DFT results

A neutral As vacancy (site 6 of 7) in Ga3Al5As7Sb [Cm] (32-atom cell) was studied in HSE06, where its calculated occupied-unoccupied gap equals 0.000 eV.

Within HSE06, CoPSe [P2₁3] is found to have a calculated widest DOS gap near the Fermi level E_F of 1.701 eV and a calculated occupied-unoccupied gap of 1.701 eV.

Nb incorporated on the Ti sublattice (Nb_{Ti}) in Ta₃Ti₂C₅ [R-3m] (16.7% Nb-doped) was studied in r²SCAN, where its mean density of states in a window of roughly ±0.4 eV centred on E_F equals 0.282 states/eV per atom.

NbV₃O₁₀ [Pm] was studied in r²SCAN+D3(BJ), where its V/N equals 12.6 Å^3/atom.

Within HSE12s, a (1 0 0)-oriented surface of Cs₂OsCl₅Br [I4mm] (10.9 Å thick) is found to have a calculated band gap of 1.61 eV.

Within r²SCAN, a (0001) film of TaCo2Ni (about 12 Å thick (on the ordered crystal's own axes), with Cu for the outermost Co) is found to have a vacuum work function of 4.74 eV.

Within HSE06, Na₃AsS₄ [Pmn2₁] is found to have a V/N of 27.2 Å^3/atom.

Within r²SCAN, In₆Ga₂As₄SbP₃ [Fmm2] is found to have a V/N of 26.7 Å^3/atom.

A (10-10)-oriented surface of Sr₂Au₃Ga₆ [P-62m] (13.6 Å thick) was studied in r²SCAN+rVV10, where its mean density of states in a window of roughly ±0.2 eV centred on E_F equals 0.357 states/eV per atom.

Within HSE06, a (0 0 1)-oriented surface of Ru₄Ir₄Ni [I4/mmm] (5.6 Å thick) is found to have a vacuum work function of 5.14 eV.

GaAsO₄ [C222₁] was studied in HSE12s, where its calculated lowest direct band-gap energy E_dir equals 5.877 eV.

Within HSE06, Ir incorporated on the Ge sublattice (Ir_{Ge}) in Ge₂As₂Te₅ [P-3m1] (1 out of 8) (remark: doubtful: a missing or small moment may come from starting with too little spin, or none) is found to have a calculated occupied-unoccupied gap of 0.000 eV, a net spin magnetic moment per cell of 0.000 μB and a largest single-site spin moment (m_max) of 0.000 μB.

Within BEEF-vdW, Ti2Mn2IrCoGe2 [P-4m2] is found to have a mean density of states in a window of roughly ±0.4 eV centred on E_F of 0.365 states/eV per atom.

Within HSE06, a neutral Si vacancy defect (v_{Si}) (next to 3 Mn, 1 Si and 5 Y) in Y₂MnSi₂ [C2/m] (periodic cell with 30 atoms) is found to have a mean density of states in a window of roughly ±0.4 eV centred on E_F of 0.364 states/eV per atom, a near-E_F spin polarization of -5.45 %, a net spin magnetic moment per cell of 0.102 μB and a largest single-site spin moment (m_max) of 4.007 μB.

Within HSE06, Ta₂WAlC₂ [P3m1] is found to have a mean density of states in a window of roughly ±0.4 eV centred on E_F of 0.329 states/eV per atom.

As incorporated on the Bi sublattice (As_{Bi}) in LaTl₂BiSe₄ [P2/m] (1 out of 4) was studied in GGA-PBEsol, where its lattice parameter a equals 7.388 Å, its cell parameter along the b axis equals 4.270 Å, its c equals 7.900 Å, its ⟨d_NN⟩ (dopant site, 6-fold coordination) equals 2.809 Å and its ΔV/V (per-atom volumes) equals -1.075 %.

S incorporated on the Cl sublattice (S_{Cl}) in a sheet of LiO₂Cl (1 out of 8) was studied in HSEsol (remark: doubtful), where its EA equals 2.37 eV.

Within PET-MAD-S 1.6 (machine-learned potential), BaCaCdPAs [Cmc2₁] is found to have a ΔH_f of -1.16 eV per atom.

A (110)-oriented film of CaLa (approx. thickness: 10 Å, orientation: {100} (parent cubic basis)) was studied in GGA-PBEsol, where its calculated band gap equals 0.00 eV.

Within LDA, SnSi₅ [P3m1] is found to have a mean density of states in a window of roughly ±0.4 eV centred on E_F of 0.106 states/eV per atom.

Within HSE03, Cl incorporated on the S sublattice (Cl_{S}) (site 3 of 5) in Hf₄NbS₁₀ [C2/m] (1 out of 30) (remark: doubtful: the cells may differ in a second way, such as a distortion that only some of them made, so their differences needn't come from the stated change) is found to have a mean density of states in a window of roughly ±0.4 eV centred on E_F of 0.145 states/eV per atom.

Within HSE06+D3, a sheet of Hf4ZrS8Te2 [C2/m] (2 layers) is found to have a calculated band gap of 0.57 eV.

HfV₂P [Cmcm] was studied in GGA-PBEsol, where its ΔH_f equals -0.85 eV per atom.

Within HISS+SOC, a (1 0 0)-oriented surface of CaAg₃In [I4mm] (6.2 Å thick) is found to have a calculated band gap of 0.00 eV.